Simulation summary

InAlN2 (P3m1), Ga substituting for In (site 3 of 3), 1 in 9 by PBEsol => substitution energy -1.6 eV
SnSiO4 (Cmmm), N substituting for O (3-fold site), 1 in 16 by PBEsol => substitution energy 4.5 eV
ordered W₀.₅Mo₀.₅Se₀.₅Te₁.₅ (#156), Br incorporated on the Te sublattice (Br(Te)) (site 3 of 3), sublattice concentration 1/12 by rev-vdW-DF2 => substitution energy 0.0 eV
MnS (R-3m), Cd substituting for Mn, 1 in 14 by r2SCAN (remark: doubtful: it includes the strain energy of another functional's geometry) => substitution energy 1.0 eV
zirconium germanate (#125), Bi incorporated on the Ge sublattice (Bi(Ge)), sublattice concentration 1/4 by PBEsol => substitution energy 3.6 eV
Ru-Ir compound RuIr (#166), Ni incorporated on the Ru sublattice (Ni(Ru)), sublattice concentration 1/16 by PBEsol => substitution energy 0.2 eV
ordered Mg₀.₇₅Cd₀.₂₅S (#160), In incorporated on the Cd sublattice (In(Cd)), biaxial ε∥ = -1.5% on (111), doping level 1/4 by r2SCAN (remark: doubtful: it includes the strain energy of another functional's geometry) => substitution energy 1.4 eV
SrMgCuSb2 (P3m1), Ge substituting for Sb (next to 1 Cu and 3 Mg), 1 in 12 by PBEsol => substitution energy 1.0 eV
MgHg₂STe₂ (#156), Sb incorporated on the Mg sublattice (Sb(Mg)), sublattice concentration 1/4 by MACE-MPA-0 (machine-learned potential) => substitution energy 2.6 eV
Ge₆Si (#12), As incorporated on the Ge sublattice (As(Ge)) (site 4 of 6), sublattice concentration 1/36 by LDA (remark: doubtful: it includes the strain energy of another functional's geometry) => substitution energy 0.5 eV
ordered Si₀.₅Ge₀.₂₅Sn₀.₂₅ (#115), Ga incorporated on the Sn sublattice (Ga(Sn)), biaxial ε∥ = +2% on (001), doping level 1/8 by PBEsol => substitution energy 0.1 eV
ordered In₀.₅Ga₀.₅AlO₃ (#8), Hg incorporated on the Al sublattice (Hg(Al)) (6-fold site), sublattice concentration 1/6 by PBE => substitution energy 7.8 eV
ordered In₀.₄Ga₀.₂Al₀.₄Sb (#8), Pb incorporated on the Al sublattice (Pb(Al)) (site 1 of 2), sublattice concentration 1/6 by PET-OMAD-S+D3(BJ) (machine-learned potential) => substitution energy 0.8 eV
χ-WCo₃, Zr incorporated on the W sublattice (Zr(W)), sublattice concentration 1/6 by MACE-MPA-0 (machine-learned potential) => substitution energy -0.1 eV
HfSSe (#10), Zr incorporated on the Hf sublattice (Zr(Hf)) (next to 4 S and 2 Se), (100) biaxial strain ε = -3% ({0001} in hexagonal indices), substitution fraction 1/8 by PBE+D3(BJ) => substitution energy 0.1 eV
ScInSi₂O₇ (#5), Ga incorporated on the Si sublattice (Ga(Si)), sublattice concentration 1/6 by r²SCAN+D3(BJ)-ATM (remark: doubtful: it includes the strain energy of another functional's geometry) => substitution energy 5.9 eV
CoNiSi4 (R-3m), Ge substituting for Si (4-fold site), 1 in 16 by PBEsol => substitution energy 0.6 eV
ZrO2 (P42/nmc), Ti substituting for Zr, 1 in 8 by SCAN (remark: doubtful: it includes the strain energy of another functional's geometry) => substitution energy 1.6 eV
CaF2 (Fm-3m), O substituting for F, 1 in 32 by r2SCAN => substitution energy 5.0 eV
ordered Sc₀.₅In₀.₅N (#123), Cd incorporated on the In sublattice (Cd(In)), sublattice concentration 1/8 by PBEsol => substitution energy 1.5 eV
Ga₆P₅N (#8), Sn incorporated on the Ga sublattice (Sn(Ga)) (site 2 of 4), sublattice concentration 1/18 by PBEsol => substitution energy 0.9 eV
ReRuB4 (P-6m2), Mn substituting for Ru, 1 in 4 by r2SCAN => substitution energy 0.3 eV
ordered AlP₀.₂₅As₀.₇₅ (#160), Ge incorporated on the P sublattice (Ge(P)), sublattice concentration 1/4 by PBEsol => substitution energy 2.1 eV
ordered Sn₀.₂₅Si₀.₇₅C (#156), B incorporated on the C sublattice (B(C)) (site 1 of 4), -1.5% biaxial strain in the (0001) plane (indexed on the ordered cell), 1 in 16 by PBEsol => substitution energy 1.6 eV
cubic barium stannate, Li incorporated on the Ba sublattice (Li(Ba)), sublattice concentration 1/8 by PET-OMat-S (machine-learned potential) => substitution energy 4.5 eV
ordered IrSi₀.₂₅Ge₀.₇₅ (#146), Al incorporated on the Si sublattice (Al(Si)), sublattice concentration 1/4 by PBEsol => substitution energy -0.5 eV
lithium silver antimonide (Li₂AgSb) (#63), Bi incorporated on the Sb sublattice (Bi(Sb)), sublattice concentration 1/8 by PBE => substitution energy 0.3 eV
pyrargyrite (silver thioantimonite), Pb incorporated on the Sb sublattice (Pb(Sb)), sublattice concentration 1/4 by PBE (remark: doubtful: it includes the strain energy of another functional's geometry) => substitution energy 0.0 eV
lithium beryllium arsenide (LiBeAs) (#129), Ge incorporated on the As sublattice (Ge(As)), sublattice concentration 1/8 by PBEsol (remark: doubtful) => substitution energy 1.3 eV
TaNbAl6 (P4/mmm), Hg substituting for Al (next to 8 Al and 4 Ta), 1 in 24 by PBE => substitution energy 1.5 eV
cobalt nickel silicide (CoNi₃Si₄) (#6), Ge incorporated on the Si sublattice (Ge(Si)) (site 3 of 4), sublattice concentration 1/16 by r2SCAN => substitution energy 0.6 eV
ordered CdS₀.₇₅Te₀.₂₅ (#156), As incorporated on the S sublattice (As(S)) (site 2 of 3), sublattice concentration 1/12 by r²SCAN+D3(BJ) (remark: doubtful: it includes the strain energy of another functional's geometry) => substitution energy 2.0 eV